At the r2SCAN level, Hf4AuGaC2 (space group P-6m2, No. 187) shows a states at Fermi level with spin-orbit coupling of 0.55 per eV per atom.
According to r2SCAN, Hf2MnGa3 (space group P63/mmc) has a quadrupole coupling size (Mn) of 7.14 MHz, a highest NQR line (Mn) of 1.97 MHz, a field gradient Vzz (Ga) of -6.61 ×10²¹ V/m², a field gradient's asymmetry (Ga) of 0.38, a quadrupole coupling size (Ga) of 27.3 MHz and a highest NQR line (Ga) of 14.0 MHz.
According to r2SCAN, La3Sn (space group Pm-3m, No. 221) has a reflectance (450 nm) of 52 %, a reflectance (550 nm) of 59 %, a reflectance (633 nm) of 62 % and a reflectance (650 nm) of 62 %.
According to r2SCAN+rVV10, RbK2BiSe3 (space group P213) has an electrons per atom (filled shells, Rb 4p) of 6.0, a band centre from the valence band top (filled shells, Rb 4p) of -10.37 eV, an electrons per atom (filled shells, K 3p) of 6.0, a band centre from the valence band top (filled shells, K 3p) of -12.82 eV, an electrons per atom (filled shells, Bi 6s) of 1.8 and a band centre from the valence band top (filled shells, Bi 6s) of -9.99 eV.
According to r2SCAN, Ca5AuPb4 (space group P4/mmm) has a colour CIELAB (L*) of 84, a colour CIELAB (a*) of 0.00, a colour CIELAB (b*) of 25 and a colour CIELAB (C*) of 25.
At the r2SCAN level, Pd3HgH (space group Pm-3m, No. 221) shows a mean Bader charge (Pd) of -0.01 e, a mean Bader charge (Hg) of 0.15 e and a mean Bader charge (H) of -0.10 e.
According to r2SCAN, La3Zn2Al4 (space group C2/m, No. 12) has a resistivity times mean free path along worst axis of 30.5 ×10⁻¹⁶ Ω m² and a spin polarisation of current of 13 %.
According to r2SCAN, BiCd4O(BO3)3 (space group Cm) has a distance to the next valence band of 0.46 eV.